Computed values

DFT-r2SCAN gives a Zn atom (bonded to 5 O; 3.99 Å from the defect) at an O vacancy (charge +2; the missing O was bonded to 4 Ga; nearest metals Ga at 1.9 Å, Ga at 2.1 Å, Ga at 2.2 Å, Ga at 2.4 Å and Ga at 3.6 Å) in amorphous Ga-Zn oxide (Ga:Zn = 5:1) (remark: such values missed their lab check; a learned potential made the glass) a quadrupole coupling C_Q of ⁶⁷Zn of 33.3 MHz and a field-gradient asymmetry η of 0.43.
B2GP-PLYP-D3(BJ)//ωB97X-D3(BJ) gives the gas-phase dissociative ionization e⁻ + Si(allyl)(OMe)3 → Si(allyl)(OMe)2 + OCH3⁺ (rearranged) + 2 e⁻ (remark: not checked against measurements) a thermochemical threshold energy at 0 K of 12.31 eV.
RPBE on rescaled r²SCAN geometries gives a free-standing 1.07 nm thick (0001) film of Ru in P63/mmc (5 atomic layers, with 7.9 F atoms/nm² adsorbed in an ordered layer on the top face, 300 K, current along [11-20]) (remark: not checked against measurements) a ballistic conductance per width of 19.3 G₀/nm, a ballistic conductance per cross-sectional area of 1.39 ×10¹⁵ S/m², a ratio to the bulk's ballistic conductance per area of 0.967, a ratio to the bulk's conductivity (at the same constant relaxation time) of 0.709 and a ratio to the clean film's ballistic conductance (along the same crystal direction) of 0.798.
r²SCAN-D4//ωB97X-D3(BJ) gives the gas-phase DEA reaction CFI + e⁻ → CF + I⁻ (remark: not checked against measurements) a thermochemical threshold energy at 0 K of -0.90 eV.
CCSD(T)//ωB97X-D3(BJ) gives the gas-phase dissociative ionization e⁻ + InH(NMe3) → InH + NMe3⁺ + 2 e⁻ (remark: not checked against measurements) a thermochemical threshold energy at 0 K of 8.38 eV.
B2GP-PLYP-D3(BJ)//ωB97X-D3(BJ) predicts that the electron-induced ion-pair dissociation of gaseous W(CO)3(NH3) into NH3⁺ and W(CO)3⁻ (remark: not checked against measurements) has a thermochemical threshold energy at 0 K of 9.89 eV.
HSE06-D3(BJ)//r²SCAN+rVV10 predicts that a neutral N atom on Si's site in H-covered Si(110) (1.25 nm² cell) (remark: r2SCAN+rVV10 missed its lab check; includes a rearrangement of the surface) has a segregation energy from the sixth atomic layer to the second atomic layer (negative if favourable) of -0.43 eV, a segregation energy from the sixth atomic layer to the third atomic layer (negative if favourable) of 0.02 eV and a segregation energy from the sixth atomic layer to the fourth atomic layer (negative if favourable) of -0.01 eV.
PBEsol + Boltzmann transport with a constant mean free path gives InNbS2 in P-6m2 (r2SCAN structure) (remark: the same calculation in r2SCAN missed its lab check) an apparent carrier density from the size of the mean Hall coefficient at 295 K of 3.22 ×10²² cm⁻³ and a Hall mobility at 295 K per nm of mean free path of 0.737 cm²/(V s).
HSE06 on r²SCAN geometries gives an O atom (bonded to 3 Ga; 2.46 Å from the defect) at an O vacancy (charge +2; the missing O was bonded to 3 Ga; nearest metals Ga at 2.1 Å, Ga at 2.1 Å, Ga at 2.3 Å, Ga at 2.7 Å and Ga at 3.1 Å) in a-Ga2O3 (remark: such values missed their lab check; a learned potential made the glass) a quadrupole coupling C_Q of ¹⁷O of 6.28 MHz.
r²SCAN with spin–orbit coupling predicts that CaAg2 in Imma, no. 74 (r2SCAN-relaxed structure, a < b < c) has a mean Fermi velocity of 8.50 ×10⁵ m/s.
rev-vdW-DF2 predicts that NiAl(110) slab with Al/Ni termination and a NH3 adsorbate layer (0.94 nm² of surface per periodic cell) has a work function (1.1 per nm²) of 3.89 eV, a mean Bader charge per adsorbate (1.1 per nm²) of -0.05 e, a work function (2.1 per nm²) of 3.14 eV, a mean Bader charge per adsorbate (2.1 per nm²) of -0.08 e, a work function (3.2 per nm²) of 2.68 eV and a mean Bader charge per adsorbate (3.2 per nm²) of -0.11 e.
RPBE//r²SCAN+rVV10 gives the removal of one surface atom as ZnF2(g) on initially bare wurtzite ZnO(10-10) with 6.0 × 10¹⁴ O cm⁻² each replaced by 2 F (simulation cell with a 1.34 nm² cross-section parallel to the surface) (remark: not checked against measurements; an upper bound) a removal energy (at the easiest site found, with any ligands taken from the surface) of 2.83 eV.